With r2SCAN+U+rVV10, we obtain for CsBiMnCl6 (space group No. 149) a D_calc of 3.29 g/cm³ and an energy relative to competing phases of 38 meV/atom.